La3In2Ge4 [C2/m, No. 12] | r2SCAN | mean radius of the first coordination shell around the lanthanum site: 3.305 angstrom